Bi2 Sb2 Se3 Te3 (space group C2/m, monoclinic), 2D form, 1 layer by r2SCAN+D4 → ΔHf -0.2 eV atom⁻¹
Al2 As1 Ga3 Sb4 (space group Imm2, orthorhombic) by DFT-PBEsol → ΔHf -0.1 eV atom⁻¹
Ni4 Pt3 (space group C2/m, monoclinic) by PET-OMat-S (machine-learned potential) → ΔHf 0.0 eV atom⁻¹
As1 Br1 Sn2 (space group Pmn2_1, orthorhombic) by rev-vdW-DF2 → ΔHf -0.4 eV atom⁻¹
BaPbZrNbO6 (space group I4/mmm) by DFT-r2SCAN (remark: doubtful: it includes the strain energy of another functional's geometry) → ΔHf -2.9 eV atom⁻¹
Mg1 O4 Zn3 (space group Amm2, orthorhombic) by DFT (LDA) → ΔHf -2.0 eV atom⁻¹
corundum-type titanium(III) oxide (space group R-3c, rhombohedral) by DFT-r2SCAN → ΔHf -3.2 eV atom⁻¹ [measured: formation enthalpy = -1520.9 kJ/mol (β, 298 K)]
O8 Sn1 Zr3 (space group I-42m, tetragonal) by DFT-PBE → ΔHf -2.9 eV atom⁻¹